{"compound": "NaLiSr₆Ir₂O₁₂", "space_group": "#155", "method": "MACE-MPA-0 (machine-learned potential)", "transverse wave speed c_T in a polycrystalline solid [km s⁻¹]": 2.754, "Debye temperature Θ_D from the average sound velocity [K]": 376.8}
{"compound": "YScAl2O6", "space_group": "R3", "method": "SevenNet-l3i5 (machine-learned potential)", "transverse wave speed c_T in a polycrystalline solid [km s⁻¹]": 4.352, "Debye temperature Θ_D from the average sound velocity [K]": 652.5}
{"compound": "TaNb₃PN₃", "space_group": "#6", "method": "PET-OMat-S (machine-learned potential)", "transverse wave speed c_T in a polycrystalline solid [km s⁻¹]": 4.180, "Debye temperature Θ_D from the average sound velocity [K]": 598.0}
{"compound": "Ba₂WTeO₈", "space_group": "#82", "method": "SevenNet-0 (machine-learned potential)", "transverse wave speed c_T in a polycrystalline solid [km s⁻¹]": 1.902, "Debye temperature Θ_D from the average sound velocity [K]": 243.6}
{"compound": "yttrium scandium aluminum nitride (YSc₄AlN₆)", "space_group": "#6", "method": "PET-MAD-S 1.6+D3(BJ) (machine-learned potential)", "transverse wave speed c_T in a polycrystalline solid [km s⁻¹]": 5.527, "Debye temperature Θ_D from the average sound velocity [K]": 807.9}
{"compound": "Co-Ni-Cu-Pd compound Co₂Ni₂Cu₃Pd", "space_group": "#25", "method": "EAM (force field)", "transverse wave speed c_T in a polycrystalline solid [km s⁻¹]": 2.381, "Debye temperature Θ_D from the average sound velocity [K]": 348.1}
{"compound": "potassium rubidium nickel oxide (KRb₃Ni₂O₄)", "space_group": "#38", "method": "SevenNet-0+D3(BJ) (machine-learned potential)", "transverse wave speed c_T in a polycrystalline solid [km s⁻¹]": 1.832, "Debye temperature Θ_D from the average sound velocity [K]": 218.3}
{"compound": "Au₆AsPS₆", "space_group": "#146", "method": "PET-MAD-S 1.6 (machine-learned potential)", "transverse wave speed c_T in a polycrystalline solid [km s⁻¹]": 1.064, "Debye temperature Θ_D from the average sound velocity [K]": 127.2}
{"compound": "Al-Co compound Al₃Co", "space_group": "#221", "method": "EAM (force field)", "transverse wave speed c_T in a polycrystalline solid [km s⁻¹]": 2.879, "Debye temperature Θ_D from the average sound velocity [K]": 394.6}
{"compound": "ordered PdTe₀.₂₅Se₁.₇₅", "space_group": "#156", "method": "PET-OMAD-S (machine-learned potential)", "transverse wave speed c_T in a polycrystalline solid [km s⁻¹]": 1.647, "Debye temperature Θ_D from the average sound velocity [K]": 204.7}
{"compound": "Ni-Pt-Fe compound Ni₂PtFe₃", "space_group": "#12", "method": "PET-OMat-S (machine-learned potential)", "transverse wave speed c_T in a polycrystalline solid [km s⁻¹]": 2.565, "Debye temperature Θ_D from the average sound velocity [K]": 370.9}
{"compound": "ordered Si₀.₈₇₅Ge₀.₁₂₅", "space_group": "#215", "method": "PET-OMat-S (machine-learned potential)", "transverse wave speed c_T in a polycrystalline solid [km s⁻¹]": 4.676, "Debye temperature Θ_D from the average sound velocity [K]": 560.1}
{"compound": "ZnCdIn4O8", "space_group": "F-43m", "method": "DFT-PBE", "transverse wave speed c_T in a polycrystalline solid [km s⁻¹]": 2.741, "Debye temperature Θ_D from the average sound velocity [K]": 380.6}
{"compound": "titanium cobalt indium nitride (TiCo₅In₂N₂)", "space_group": "#139", "method": "SevenNet-l3i5 (machine-learned potential)", "transverse wave speed c_T in a polycrystalline solid [km s⁻¹]": 2.563, "Debye temperature Θ_D from the average sound velocity [K]": 377.2}
{"compound": "magnesium zinc oxide (Mg₄Zn₃O₇)", "space_group": "#12", "method": "DFT-PBE", "transverse wave speed c_T in a polycrystalline solid [km s⁻¹]": 4.261, "Debye temperature Θ_D from the average sound velocity [K]": 657.7}
{"compound": "Ta-Cu-Al compound Ta₂CuAl", "space_group": "#47", "method": "DFT-PBE", "transverse wave speed c_T in a polycrystalline solid [km s⁻¹]": 2.407, "Debye temperature Θ_D from the average sound velocity [K]": 319.0}
{"compound": "Ta₂Nb₂PN₃", "space_group": "#5", "method": "PET-MAD-S 1.6 (machine-learned potential)", "transverse wave speed c_T in a polycrystalline solid [km s⁻¹]": 4.039, "Debye temperature Θ_D from the average sound velocity [K]": 579.6}
{"compound": "La₂Ni₄Si₃Ge", "space_group": "#38", "method": "PET-OMat-S (machine-learned potential)", "transverse wave speed c_T in a polycrystalline solid [km s⁻¹]": 2.800, "Debye temperature Θ_D from the average sound velocity [K]": 364.7}
{"compound": "Rh2Co2NiPtAl6", "space_group": "Imm2", "method": "PET-OMat-S (machine-learned potential)", "transverse wave speed c_T in a polycrystalline solid [km s⁻¹]": 2.380, "Debye temperature Θ_D from the average sound velocity [K]": 340.9}
{"compound": "Fe-Cu compound Fe₃Cu", "space_group": "#221", "method": "EAM (force field)", "transverse wave speed c_T in a polycrystalline solid [km s⁻¹]": 2.029, "Debye temperature Θ_D from the average sound velocity [K]": 297.2}
{"compound": "Hg₃ZnCdSeTe₄", "space_group": "#8", "method": "PET-OMat-S (machine-learned potential)", "transverse wave speed c_T in a polycrystalline solid [km s⁻¹]": 1.502, "Debye temperature Θ_D from the average sound velocity [K]": 154.6}
{"compound": "Ru-Rh compound Ru₃Rh", "space_group": "#221", "method": "DFT-PBEsol", "transverse wave speed c_T in a polycrystalline solid [km s⁻¹]": 4.180, "Debye temperature Θ_D from the average sound velocity [K]": 580.6}
{"compound": "Ga₄Al₂P₃Sb₃", "space_group": "#8", "method": "MACE-MPA-0 (machine-learned potential)", "transverse wave speed c_T in a polycrystalline solid [km s⁻¹]": 2.759, "Debye temperature Θ_D from the average sound velocity [K]": 312.9}
{"compound": "ordered Sc₀.₈In₀.₂N", "space_group": "#71", "method": "DFT-PBEsol", "transverse wave speed c_T in a polycrystalline solid [km s⁻¹]": 5.185, "Debye temperature Θ_D from the average sound velocity [K]": 757.1}